DFT results

Compound  Case  Functional  Remark  ΔE_conv [eV]
adsorbate-free m-ZrO2(-111)  reaction Zr* + WF6(g) → [1 W in Zr's place, with 2 F adsorbed]* + ZrF4(g) at a top Zr atom (originally bonded to 6 O), in-plane supercell area: 1.33 nm2  rev-vdW-DF2//r2SCAN+rVV10  not checked against measurements  -1.61
β-Ga2O3 (010), clean surface  reaction Ga* + TaF5(g) → [1 Ta in Ga's place, with 2 F adsorbed]* + GaF3(g) at a top Ga atom (originally bonded to 3 O), in-plane supercell area: 1.37 nm2  ωB97M-V//r2SCAN+rVV10  not checked against measurements; the surface is metastable, as it has a lower form  -1.83
bare a-HfO2 slab  reaction Hf* + TiF4(g) → [1 Ti in Hf's place]* + HfF4(g) at a top Hf atom (originally bonded to 5 O), in-plane supercell area: 1.19 nm2  rev-vdW-DF2//r2SCAN+rVV10  not checked against measurements; one patch of a glass that a learned potential made  0.43
unmodified (10-10) surface of B4-type (wurtzite) ZnO  reaction Zn* + NbF5(g) → [1 Nb in Zn's place, with 3 F adsorbed]* + ZnF2(g) at a top Zn atom (originally bonded to 3 O), in-plane supercell area: 1.34 nm2  RPBE//r2SCAN+rVV10  not checked against measurements  -0.15
clean α-Al2O3(0001) surface  reaction Al* + ZrCl4(g) → [1 Zr in Al's place, with 1 Cl adsorbed]* + AlCl3(g) at a top Al atom (originally bonded to 3 O), in-plane supercell area: 1.37 nm2  ωB97M-V//r2SCAN+rVV10  not checked against measurements  -0.47
bare Cr2O3(01-12)  reaction Cr* + AlCl3(g) → [1 Al in Cr's place]* + CrCl3(g) at a top Cr atom (originally bonded to 5 O), 1.32 nm² cell  RPBE//r2SCAN+rVV10  not checked against measurements  0.07
clean CaO(100) surface  reaction Ca* + B(CH3)3(g) → [1 B in Ca's place, with 1 CH3 adsorbed]* + Ca(CH3)2(g) at a top Ca atom (originally bonded to 5 O), in-plane supercell area: 1.37 nm2  RPBE//r2SCAN+rVV10  not checked against measurements  4.00
bare CoO(100)  reaction Co* + BBr3(g) → [1 B in Co's place, with 1 Br adsorbed]* + CoBr2(g) at a top Co atom (originally bonded to 5 O), 1.42 nm² cell  rev-vdW-DF2//r2SCAN+rVV10  not checked against measurements; its electronic state is in doubt  -2.18
adsorbate-free In2O3(111) (bixbyite)  reaction In* + WCl6(g) → [1 W in In's place, with 3 Cl adsorbed]* + InCl3(g) at a top In atom (originally bonded to 5 O), in-plane supercell area: 1.78 nm2  ωB97M-V//r2SCAN+rVV10  not checked against measurements  -6.47
bare MgO(100)  reaction Mg* + Al(CH3)3(g) → [1 Al in Mg's place, with 1 CH3 adsorbed]* + Mg(CH3)2(g) at a top Mg atom (originally bonded to 5 O), 1.41 nm² cell  RPBE//r2SCAN+rVV10  not checked against measurements  1.19
bare NiO(100)  reaction Ni* + Ga(CH3)3(g) → [1 Ga in Ni's place, with 1 CH3 adsorbed]* + Ni(CH3)2(g) at a top Ni atom (originally bonded to 5 O), 1.38 nm² cell  ωB97M-V//r2SCAN+rVV10  not checked against measurements; another spin state is close in energy  1.52
(110) face of rutile SnO2 without adsorbates  reaction Sn* + 2 BCl3(g) → [2 B in Sn's place, with 2 Cl adsorbed]* + SnCl4(g) at a top Sn atom (originally bonded to 5 O), in-plane supercell area: 1.29 nm2  rev-vdW-DF2//r2SCAN+rVV10  not checked against measurements; sensitive to the slab's thickness  -3.88
bare bixbyite Y2O3(111)  reaction Y* + TaCl5(g) → [1 Ta in Y's place, with 2 Cl adsorbed]* + YCl3(g) at a top Y atom (originally bonded to 5 O), 1.94 nm² cell  r2SCAN+rVV10  not checked against measurements  -4.94
clean (101) surface of anatase TiO2  reaction Ti* + SiF4(g) → [1 Si in Ti's place]* + TiF4(g) at a top Ti atom (originally bonded to 5 O), in-plane supercell area: 1.55 nm2  ωB97M-V//r2SCAN+rVV10  not checked against measurements  1.28